DFT results

ωB97M-V//ωB97X-D3(BJ) gives gaseous RhOI⁻ (anion of: iodooxorhodium) a spin degeneracy of the electronic ground state of 4.
ωB97M-V//ωB97X-D3(BJ) predicts that gaseous MoO2(NH2)⁻ (anion of: amidodioxomolybdenum) has a spin degeneracy of the electronic ground state of 1.
ωB97M-V//ωB97X-D3(BJ) gives gaseous W(CO)(NH3)⁺ (cation of: ammine(carbonyl)tungsten) a spin degeneracy of the electronic ground state of 6.
ωB97M-V//ωB97X-D3(BJ) gives gaseous Ru(dmae)2 (name: bis(2-dimethylaminoethoxo)ruthenium) (remark: a ground state's spin is unsure) a spin degeneracy of the electronic ground state of 3.
ωB97M-V//ωB97X-D3(BJ) gives gaseous Ti(NH2)(NMe2) (name: amido(dimethylamido)titanium) (remark: a structure keeps a stray imaginary mode) a spin degeneracy of the electronic ground state of 3.
ωB97M-V//ωB97X-D3(BJ) gives gaseous Ga(CF3) (name: (trifluoromethyl)gallium) a spin degeneracy of the electronic ground state of 1.
ωB97M-V//ωB97X-D3(BJ) gives gaseous MoCl(NCMe)⁺ (cation of: (acetonitrile)chloromolybdenum) a spin degeneracy of the electronic ground state of 5.
ωB97M-V//ωB97X-D3(BJ) predicts that gaseous W(OSi(CH3)(OSiH3)2)Cl4 has a ground-state spin degeneracy 2S+1 of 2.
ωB97M-V//ωB97X-D3(BJ) predicts that gaseous OsI3⁺ (cation of: osmium triiodide) has a spin degeneracy of the electronic ground state of 3.
ωB97M-V//ωB97X-D3(BJ) predicts that gaseous RuI(CO)3 (name: tricarbonyliodoruthenium) has a spin degeneracy of the electronic ground state of 2.
ωB97M-V//ωB97X-D3(BJ) predicts that gaseous SeO2 (name: selenium dioxide) has a spin degeneracy of the electronic ground state of 1.
ωB97M-V//ωB97X-D3(BJ) gives gaseous IrF6⁺ (cation of: iridium hexafluoride) a spin degeneracy of the electronic ground state of 3.